{"compound": "monoclinic C1 N3 Ti8", "space_group": "#10", "method": "PET-MAD-S 1.6 (machine-learned potential)", "formation energy [eV per atom]": -1.3}